First-principles data

Calculations on Fe4Co3Ni (Cmmm) with PBEsol yield a total magnetic moment per atom of 2.13 μ_B/atom.
Calculations on intermetallic NiCoIn (P6₃/mmc, no. 194) with PBEsol yield a total magnetic moment per atom of 0.32 μ_B/atom.
Calculations on intermetallic MnRu₃ (R-3m, no. 166) (on the lattice of MnFe3) with PBEsol yield a total magnetic moment per atom of 0.32 μ_B/atom.
Calculations on La₂CoTiO₆ (lanthanum cobalt titanium oxide) (P4/mmm, no. 123) with vdW-DF (remark: doubtful) yield a total magnetic moment per atom of 0.07 μ_B/atom.
Calculations on intermetallic RuCoNi₂ (F-43m, no. 216) with AM05 yield a total magnetic moment per atom of 0.88 μ_B/atom.
As measured, Ni (bcc, Im-3m) has a saturation moment per atom of 0.52 μB (film, grown on GaAs(100), thickness up to 3.5 nm). With rSCAN, we obtain for Ni (Im-3m, no. 229) a total magnetic moment per atom of 0.66 μ_B/atom.
Calculations on LiCr2IO6 (P-31m) with r2SCAN yield a total magnetic moment per atom of 0.00 μ_B/atom.
With PBE, we obtain for WFe₂B₄ (tungsten iron boride) (Immm, no. 71) a total magnetic moment per atom of 0.19 μ_B/atom.
With PBE+U, we obtain for Ni₄Sn₂As₂O₁₃ (Imm2, no. 44) a total magnetic moment per atom of 0.00 μ_B/atom.
Calculations on intermetallic RuIrCu₂Al₅ (Pmm2, no. 25) with r2SCAN yield a total magnetic moment per atom of 0.16 μ_B/atom.
Calculations on Pb₂CoHgO₄ (lead cobalt mercury oxide) (P4/mmm, no. 123) with HSEsol yield a total magnetic moment per atom of 0.11 μ_B/atom.
Calculations on corundum V₂O₃ (R-3c, no. 167) (+4.5% shear strain between [0001] and [1-100]) with PBEsol yield a total magnetic moment per atom of 0.43 μ_B/atom.
Calculations on HfTiV₂O₈ (hafnium titanium vanadium oxide) (P2, no. 3) (at 1.5 GPa) with r2SCAN yield a total magnetic moment per atom of 0.17 μ_B/atom.
Calculations on intermetallic Mn₂Fe₂PdNi₃ (P4mm, no. 99) (-0.75% uniaxial strain along [001]) with PBEsol yield a total magnetic moment per atom of 1.86 μ_B/atom.
Calculations on rutile VO₂ (P4₂/mnm, no. 136) (+2% biaxial strain in the (001) plane, other dimensions held) with PBEsol yield a total magnetic moment per atom of 0.33 μ_B/atom.
With PBE+U, we obtain for BaSr₃Cr₄O₁₂ (barium strontium chromium oxide) (P1, no. 1) a total magnetic moment per atom of 0.40 μ_B/atom.
Calculations on intermetallic CoAl (P3m1, no. 156) with r2SCAN yield a total magnetic moment per atom of 0.77 μ_B/atom.
With PBE, we obtain for intermetallic ScCr₄Mn (P-3m1, no. 164) a total magnetic moment per atom of 0.00 μ_B/atom.
Calculations on Ru₂Ge (ruthenium germanide) (P6₃/mmc, no. 194) (at 4.5 GPa) with PBEsol yield a total magnetic moment per atom of 0.24 μ_B/atom.
With LDA, we obtain for KFeHf₂O₆ (potassium iron hafnium oxide) (Amm2, no. 38) a total magnetic moment per atom of 0.50 μ_B/atom.
Calculations on ZrMnAuIn (P4mm) (+3% biaxial strain in the (110) plane) with PW91 yield a total magnetic moment per atom of 0.77 μ_B/atom.
Calculations on KFeGeO₄ (P31c, no. 159) with PBE+U yield a total magnetic moment per atom of 0.00 μ_B/atom.
With PBE, we obtain for Fe₂SeTe (P3m1, no. 156) a total magnetic moment per atom of 0.00 μ_B/atom.
Calculations on Sr₂PbMnO₆ (strontium lead manganese oxide) (P-3m1, no. 164) with PBE (remark: not the ground state) yield a total magnetic moment per atom of 0.30 μ_B/atom.